First-principles data

Q: What does DFT-r2SCAN give for Zr$_{3}$Fe$_{8}$Zn (space group R3m)?
A: The bulk elastic modulus is 129 GPa.

Q: What does DFT-r2SCAN give for orthorhombic perovskite CaOsO$_{3}$?
A: The bulk elastic modulus is 199 GPa.

Q: What does DFT-r2SCAN give for Mg$_{2}$GeS$_{4}$ (space group I-42m)?
A: The bulk elastic modulus is 36 GPa.

Q: What does DFT-r2SCAN give for ScAgAl (space group P6$_{3}$/mmc)?
A: The bulk elastic modulus is 90 GPa.

Task: estimate the r2SCAN+rVV10 result for SrAs$_{2}$ (space group P2$_{1}$/m).
Answer: bulk elastic modulus 48 GPa

Task: estimate the DFT-r2SCAN result for Ag$_{3}$Au (space group I4/mmm).
Answer: bulk elastic modulus 114 GPa

Task: estimate the DFT-r2SCAN result for TaNiRuPd (space group Pmmm).
Answer: bulk elastic modulus 251 GPa

Task: estimate the DFT-r2SCAN result for Ni2PtSi4 (space group R-3m).
Answer: bulk elastic modulus 181 GPa

Task: estimate the DFT-r2SCAN result for Nb$_{5}$Sb$_{4}$ (space group I4/m).
Answer: bulk elastic modulus 100 GPa

Task: estimate the DFT-r2SCAN result for Sc$_{2}$Pd$_{6}$B (space group R-3m).
Answer: bulk elastic modulus 166 GPa

Q: What does DFT-r2SCAN give for Y2PtAuAl4 (space group Amm2)?
A: The bulk elastic modulus is 105 GPa.

Q: What does DFT-r2SCAN give for V4W3Mo4 (space group C2/m)?
A: The bulk elastic modulus is 259 GPa.

Q: What does DFT-r2SCAN give for Mn$_{2}$Hf$_{3}$S$_{8}$ (space group C2/m)?
A: The bulk elastic modulus is 61 GPa.

Q: What does r2SCAN+rVV10 give for Nb$_{4}$MoSe$_{9}$S (space group R3m)?
A: The bulk elastic modulus is 47 GPa.

Q: What does DFT-r2SCAN give for Li3AlAs2 (space group Ibam)?
A: The bulk elastic modulus is 36 GPa.

Q: What does DFT-r2SCAN give for Rh$_{6}$Zn$_{2}$B (space group Fm-3m)?
A: The bulk elastic modulus is 224 GPa.

Task: estimate the DFT-r2SCAN result for Mg$_{2}$SnGeN$_{4}$ (space group Pmn2$_{1}$).
Answer: bulk elastic modulus 148 GPa

Q: What does DFT-r2SCAN give for BaCu$_{6}$As$_{2}$ (space group P4/mmm)?
A: The bulk elastic modulus is 76 GPa.

Q: What does r2SCAN+U give for Fe$_{2}$NbV$_{3}$(PO$_{4}$)$_{6}$ (space group P1)?
A: The bulk elastic modulus is 137 GPa.

Q: What does DFT-r2SCAN give for YPd2Ga2 (space group I4/mmm)?
A: The bulk elastic modulus is 109 GPa.

Q: What does DFT-r2SCAN give for MgAl$_{6}$O$_{10}$ (space group Cm)?
A: The bulk elastic modulus is 205 GPa.

Q: What does DFT-r2SCAN give for Ti$_{3}$Rh (space group Cmcm)?
A: The bulk elastic modulus is 148 GPa.

Task: estimate the r2SCAN+U result for Mn$_{3}$Ga$_{2}$O$_{8}$ (space group C2/m).
Answer: bulk elastic modulus 122 GPa

Task: estimate the DFT-r2SCAN result for Ca3Ni2PdPt6 (space group R-3m).
Answer: bulk elastic modulus 146 GPa

Q: What does DFT-r2SCAN give for SrNi$_{4}$Sn$_{2}$ (space group I4/mcm)?
A: The bulk elastic modulus is 111 GPa.

Q: What does DFT-r2SCAN give for Mg$_{2}$MnTi$_{3}$S$_{8}$ (space group R-3m)?
A: The bulk elastic modulus is 80 GPa.

Q: What does DFT-r2SCAN give for hexagonal Laves phase HfFe$_{2}$?
A: The bulk elastic modulus is 150 GPa.

Q: What does r2SCAN+rVV10 give for C$_{9}$H$_{24}$Cl$_{2}$N$_{2}$O (space group P-1)?
A: The bulk elastic modulus is 13 GPa.

Q: What does DFT-r2SCAN give for Hf$_{2}$TiGa (space group P4/mmm)?
A: The bulk elastic modulus is 107 GPa.

Task: estimate the DFT-r2SCAN result for Sc$_{2}$MgNi$_{2}$ (space group P4/mbm).
Answer: bulk elastic modulus 90 GPa

Task: estimate the r2SCAN+rVV10 result for C$_{15}$H$_{15}$Hf (space group P6$_{3}$/m).
Answer: bulk elastic modulus 15 GPa

Task: estimate the DFT-r2SCAN result for Hf(SO$_{4}$)$_{2}$ (hafnium sulfate) (space group Pnma).
Answer: bulk elastic modulus 88 GPa